DFT results

initially bare amorphous HfO2, then modified (O replaced by 2 F: 7.5 per nm²), recoil ejection of HfF from the surface, kick along the outward normal to the group HfF as a whole, which has 6 Hf-F bonds to the surface and whose Hf lies 1.82 Å below the highest atom, 1.19 nm² cell at 0 K, one trajectory after a recoil of 8.571 eV, the departing fragment being the kicked atoms with any ligands that hung on them, less any that have broken away by r2SCAN molecular dynamics (remark: may be off, as the trajectory didn't conserve energy well; a learned potential made the glass) → force pulling the departing fragment back (at 344.33 fs) -0.19 eV/Å, force pulling the departing fragment back (at 425.33 fs) 0.39 eV/Å